Simulation summary

| crystal | space group | case | theory | result | experiment |
|---|---|---|---|---|---|
| hexagonal NaPtB | P63/mmc | - | r²SCAN | net spin moment 0.00 μB per atom | - |
| tetragonal MgAuCd | I4mm | wavelength: 350, thickness: 10 | GGA-PBEsol | b* color value (+ yellow, − blue) -3; C* 3; flat-surface solar absorptance 27 %; light transmittance τv of a layer of thickness 10 nm under daylight illumination 18 %; width of the spectral range with hyperbolic behavior 0.00 eV; reflectance difference between polarizations at 350 nm 4 points | - |
| NaMoO2(AsO4) | Pca21 | - | r²SCAN | V/N 13.9 Å³/atom | - |
| NbSbO4 | Pna21 | - | r²SCAN with independent particles and HSE06's gap, at long wavelengths | Δn(ω→0) in the IPA 0.039; static refractive index in the independent-particle approximation 2.31 | refractive index 2.419 (stibiocolumbite, single crystal, at 589 nm, middle principal value) |